Simulation summary

When VAsO4 (P21/c) is calculated with r²SCAN, the effective density of states at the valence band edge at 300 K is 5.1e+20 per cm³, the energy offset ΔE to the next same-spin valence band is 0.00 eV and the absolute energy difference between the majority- and minority-spin VBMs is 2.30 eV.
We ran r²SCAN on Mg8Zn2Al (Immm) and found that its formation energy from the elements is -0.01 eV atom⁻¹.
When Sr2MnGaO5 (Fmmm) is calculated with r²SCAN+U, the elastic constant C11 is 218 GPa, the elastic constant C12 is 61.8 GPa, the elastic constant C13 is 86.6 GPa, the elastic constant C22 is 188 GPa, the elastic constant C23 is 96.8 GPa and the elastic constant C33 is 195 GPa.
When Rb3OsH7 (Fmm2) is calculated with r²SCAN, the average Rb Bader charge is 0.80 e, the average Os Bader charge is 0.48 e and the average H Bader charge is -0.41 e.